First-principles data

crystal; theory; result
B for Si in plane 3 (site 1, with 4 Si as neighbours) at a contact of amorphous Ti0.50Si0.50 on Si, wide sample 1; r²SCAN (our DFT code, unrelaxed); "bulk-to-site segregation energy -0.93 eV; change in electron Schottky barrier height 0.178 eV"
S_Si at the a-Ti0.50(Si,Ge)0.50/Si0.5Ge0.5 contact (wide sample 6, layer 3, site 3, nearest neighbors: 4 Si); HSE06 (VASP, unrelaxed); "bulk-to-site segregation energy -0.77 eV; change in electron Schottky barrier height -0.625 eV"
Se for Si in plane 2 (site 3, with 1 Ti, 2 Ge and 2 Si as neighbours) at a contact of amorphous Ti0.62(Si,Ge)0.38 on Si0.5Ge0.5, sample 2; HSE06 with spin–orbit coupling; "bulk-to-site segregation energy -1.91 eV; change in electron Schottky barrier height -0.199 eV"
a-Mo0.33Si0.67/Si contact sample #3 with Si-site In in the film (site #1, neighbors 2 × Mo, 2 × Si); HSE06 with spin–orbit coupling; "bulk-to-site segregation energy -2.23 eV; change in electron Schottky barrier height -0.273 eV"
interstitial boron occupying a film void with no near neighbours (site 1) in wide model 8 of the amorphous Ti0.50(Si,Ge)0.50-on-Si0.5Ge0.5 contact; HSE06 with spin–orbit coupling; "bulk-to-site segregation energy -0.15 eV; change in electron Schottky barrier height -0.101 eV"
a-Ti0.50Si0.50/Si contact sample #8 with Si-site P in the film (site #13, neighbors 6 × Ti, 1 × Si); r²SCAN (our DFT code, unrelaxed, k points: 2); "bulk-to-site segregation energy -1.27 eV; change in electron Schottky barrier height -0.01 eV"
C for Si in the film (site 2, with 4 Ti and 4 Si as neighbours) at a contact of amorphous Ti0.50Si0.50 on Si, sample 3; HSE06 with spin–orbit coupling; "bulk-to-site segregation energy -0.38 eV; change in electron Schottky barrier height 0.110 eV"
Al-for-Si substitution at plane 3, site 1 (4-fold coordinated by Si) in a-Ti0.50Si0.50-on-Si contact sample 2; r²SCAN (our DFT code, on VASP's structure, k points: 4); "bulk-to-site segregation energy -1.11 eV; change in electron Schottky barrier height 0.288 eV"
substitutional As at the Ge site with 5 Ti and 2 Si neighbours (site 6) in the amorphous layer of the a-Ti0.50(Si,Ge)0.50/Si0.5Ge0.5 contact (sample 6); r²SCAN (VASP, unrelaxed, k points: 4); "bulk-to-site segregation energy -1.10 eV; change in electron Schottky barrier height -0.015 eV"
a-Ti0.50Si0.50/Si contact sample #6 with Si-site As in the film (site #13, neighbors 6 × Ti, 2 × Si); HSE06 with spin–orbit coupling; "bulk-to-site segregation energy -0.78 eV; change in electron Schottky barrier height -0.001 eV"
Ga for Si in plane 3 (site 1, with 4 Si as neighbours) at a contact of amorphous Ti0.62(Si,Ge)0.38 on Si0.5Ge0.5, sample 3; HSE06 with spin–orbit coupling; "bulk-to-site segregation energy -0.19 eV; change in electron Schottky barrier height 0.326 eV"
indium impurity occupying germanium site 3 in plane 3, surrounded by 2 Ge and 2 Si, at an amorphous Ti0.50(Si,Ge)0.50 contact on Si0.5Ge0.5 (sample 10); r²SCAN (VASP, relaxed, k points: 4, spin orbit: False); "bulk-to-site segregation energy -0.47 eV; change in electron Schottky barrier height 0.273 eV; volume change on adding the dopant -1.77 Å3"